Simulation summary

- bixbyite In2O3, magnesium replacing indium: PBE0 (remark: the host may rearrange around Mg_In(+1)) transition level above valence band (+1/0) 0.74 eV
- CdCON2H4Cl2 (P-1, no. 2), chlorine monovacancy, 2i site at (0.29, 0.5, 0.68): DD-RSH-CAM transition level above valence band (+1/-1) 4.70 eV, transition level below conduction band (+1/-1) 2.66 eV
- ZnInAlO4 (Cmcm, no. 63), aluminum monovacancy: hybrid DFT (HSE06) transition level above valence band (+3/+2) 0.20 eV, transition level below conduction band (+3/+2) 3.14 eV, transition level above valence band (+2/+1) 0.66 eV, transition level below conduction band (+2/+1) 2.68 eV, transition level above valence band (+1/-2) 1.10 eV, transition level below conduction band (+1/-2) 2.23 eV
- Ba2LaAg5S6 (C2/m, no. 12), manganese replacing lanthanum: hybrid DFT (HSE06) transition level above valence band (0/-1) 0.03 eV, transition level below conduction band (0/-1) 2.22 eV
- SrY2O4 (Pnma, no. 62), native yttrium interstitial: DD-RSH-CAM transition level above valence band (+3/+2) 5.62 eV, transition level below conduction band (+3/+2) 1.20 eV, transition level above valence band (+2/+1) 5.63 eV, transition level below conduction band (+2/+1) 1.19 eV, transition level above valence band (+1/0) 5.64 eV, transition level below conduction band (+1/0) 1.17 eV
- MgO (Fm-3m), Ga on Mg's site: hybrid DFT (HSE06) (remark: further charges may be stable) transition level above valence band (+1/-1) 5.66 eV, transition level below conduction band (+1/-1) 0.88 eV
- Mg2SnGeN4 (Pmn21), Sb on Ge's site: hybrid DFT (HSE06) transition level above valence band (+1/0) 2.70 eV, transition level below conduction band (+1/0) 0.03 eV
- ordered MgSe0.2S0.8 (I4/mmm, no. 139), iron replacing magnesium, at (0, 0, 0), Wyckoff 2a: hybrid DFT (HSE06) transition level above valence band (+1/0) 0.74 eV, transition level below conduction band (+1/0) 2.77 eV, transition level above valence band (0/-1) 3.18 eV, transition level below conduction band (0/-1) 0.34 eV